LAK run on W2PdPtNi2 (space group P4mm) finished: DOS near EF (about ±0.2 eV) = 0.774 states/eV per atom
AM05 run on LaAgPb (space group No. 186) finished: DOS near EF (about ±0.2 eV) = 0.186 states/eV per atom